## gas-phase reaction Hf2I8 → 2 HfI4
rev-vdW-DF2//PBE0-D3(BJ) results
remark: not checked against measurements
ΔH_298 of dissociation: 9.9 kJ mol⁻¹

## tetragonal (P42/nmc) HfO2 doped with 3.12 at.% Te (cation basis), 0 GPa, Hf31TeO64 quasirandom supercell, single configuration
HSE06 results
remark: not checked against measurements; the tetragonal cell is distorted, and is tetragonal only on average
computed energy band gap (counting any defect levels): 5.04 eV

## arsenic–technetium neutral-atom pair in isolation, lowest state found, referenced to the free atoms
scalar-relativistic ωB97M-V results
remark: not checked against measurements
potential energy of interaction with the atoms 1.3 Å apart: 40.60 eV
potential energy of interaction with the atoms 1.4 Å apart: 24.82 eV
potential energy of interaction with the atoms 1.5 Å apart: 14.36 eV
potential energy of interaction with the atoms 1.6 Å apart: 7.636 eV
potential energy of interaction with the atoms 1.8 Å apart: 0.683 eV
potential energy of interaction with the atoms 2 Å apart: -1.724 eV

## H scission step SiH2OC(CH3)(CHC(CH3)(O))* → SiHOC(CH3)(CHC(CH3)(O))* + H* on the (110) facet of Mo
optB88-vdW//rev-vdW-DF2 results
remark: the same calculation in rev-vdW-DF2 missed its lab check
forward activation barrier from the adsorbed reactant: 0.17 eV

## one H2S molecule on a defect-free, unsupported hexagonal SiO2 bilayer membrane
RPBE-D3(0) on r2SCAN+rVV10 geometries results
remark: r2SCAN+rVV10 missed its lab check on the few such cases measured; partly strain, at r2SCAN+rVV10's lattice constant
ΔE (free gas → permeation TS): 2.29 eV
diffusion barrier through the sheet, starting from the physisorption site: 2.48 eV
E(highest point of passage) − E(well inside the opening): 1.79 eV

## initially uncovered monoclinic-phase HfO2 (-111) facet following adsorption of 0.8 HF per square nanometre, simulation cell with a 1.31 nm² cross-section parallel to the surface
RPBE//r2SCAN+rVV10 results
remark: a rebuilt layer, which a real surface needn't reach
vacuum-level shift ΔE_vac from the unmodified surface, with the slab-interior potential as reference: -0.14 eV

## fifth transition state in the aqueous cleavage of the Ge-O bond of Ge(OH)F2-OGe(OH)3 (a cluster model of GeO2) by H2O2 (keeping its O-O bond), 3 further explicit waters, etchant at 1 mol/L, associative path; at this point: Ge-O breaks
B3LYP-D4/C-PCM results
Ge–O_LG distance (LG: leaving group): 2.719 Å
absolute value of the imaginary frequency: 39 cm⁻¹

## polar orthorhombic zirconium(IV) oxide, nitrogen at the oxygen position, Wyckoff 4a site, coordinated by 3 Zr and 1 O, mean neighbour distance 2.23 Å
DD-RSH-CAM results
remark: a charge may not be stable; this method missed its lab check
(3+/2+) thermodynamic transition level above the valence band edge: 2.35 eV
(3+/2+) thermodynamic transition level below the conduction band edge: 4.12 eV
(2+/+) thermodynamic transition level above the valence band edge: 2.52 eV
(2+/+) thermodynamic transition level below the conduction band edge: 3.95 eV
(+/0) thermodynamic transition level above the valence band edge: 2.65 eV
(+/0) thermodynamic transition level below the conduction band edge: 3.82 eV

## bismuth atom replacing oxygen in a free-standing BiOCl monolayer
HSE06 results
remark: such values missed their lab check
(-/2-) thermodynamic transition level above the valence band edge: 3.91 eV
(-/2-) thermodynamic transition level below the conduction band edge: -0.14 eV
defect level ε(-1/-2) with respect to the vacuum level: -4.27 eV

## Ce impurity replacing Hf at the 180° DW on (100) in the polar o-phase (Pca2_1) of Hf0.5Zr0.5O2, with the tetragonal pattern reversed and the polar layers in register, cations ordered in planes that alternate along c, charge 0, defect at (0, 0, 0) of the non-polar parent's cell, one defect per 51 Å² of wall, wall moving with oxygen crossing the cation plane
PBEsol on r2SCAN+rVV10 geometries results
remark: not checked against measurements; the wall slides freely from some places
overall activation energy for the domain wall to cross the defect, easier direction: 0.338 eV
maximum cumulative energy rise as the domain wall passes the defect, harder direction: 0.380 eV

## a-In–Ga–Zn–O with cation ratio In:Ga:Zn = 5:1:3, O atom (of a hydroxyl; neighbours In at 2.14 Å (which has 5 O), In at 2.20 Å (6 O), In at 2.60 Å (5 O); H at 1.000 Å; 1.0 Å from the defect) at an O vacancy holding two H (charge +2; as one H on metal and a hydroxyl; the missing O was bonded to 3 In and 1 Zn; nearest metals In at 2.1 Å, In at 2.1 Å, In at 2.6 Å, Zn at 2.7 Å and In at 3.6 Å)
r²SCAN results
remark: such values missed their lab check; a learned potential made the glass; includes a lasting rearrangement of the glass
C_Q (e²qQ/h) of ¹⁷O: -4.60 MHz
EFG asymmetry parameter η: 0.53

## thermal ALD of ruthenium on the (0001) surface of ruthenium with a (MeCp)2Ru half-cycle followed by the CH3CH(CH3)OH half-cycle, doses: 10 Pa for 2 s then 100 Pa for 10 s, with 5 s purges
a mean-field microkinetic model on optB88-vdW//rev-vdW-DF2 (worse than guessing on published processes) results
remark: this model missed its lab check; the model has no sink for the precursor's carbon, so any that stays limits growth; no growth of Ru, with solid C favoured; that may be false, as this functional puts deposition too far uphill
net GPC (Ru, 100 °C): 0.00 atoms/nm²
net GPC (Ru, 200 °C): 0.00 atoms/nm²
net GPC (Ru, 300 °C): 0.00 atoms/nm²
net GPC (Ru, 400 °C): 0.00 atoms/nm²

## isolated Al adatom on the bare TiN(100) surface
transition-state theory on RPBE with r2SCAN+rVV10's prefactor results
remark: the same calculation in r2SCAN+rVV10 missed its lab check on barriers; the program warned about an electronic state
hop frequency per pathway in the easiest direction at 25 °C: 5700 s⁻¹
hop frequency per pathway in the easiest direction at 100 °C: 340000 s⁻¹
hop frequency per pathway in the easiest direction at 250 °C: 3.6e+07 s⁻¹
hop frequency per pathway in the easiest direction at 400 °C: 4.7e+08 s⁻¹

## dissociative ionization of gaseous PbOCl into PbCl + O⁺ + 2 e⁻ by electron impact
r2SCAN-D4//ωB97X-D3(BJ) results
remark: not checked against measurements
0 K thermochemical threshold energy: 16.53 eV

## gaseous SiF2(NHMe)⁻, singlet, anion of: difluoro(methylamido)silicon
ωB97X-D3(BJ) results
zero-point energy EZP: 1.600 eV

## beta-Si3N4 (0001) surface bearing 6.0 NH2 and 6.0 NH per nm², etch step (*N)2(*NH)SiF + ClF3(g) → (*N)2SiF2 + *NH(ClF2) (ClF3 breaking the Si-N back bond (to *NH)), simulation cell with a 1.50 nm² cross-section parallel to the surface
ωB97M-V//r2SCAN+rVV10 results
remark: not checked against measurements; other bonds change too
energy change of reaction from isolated reactants to product, best site found: 1.41 eV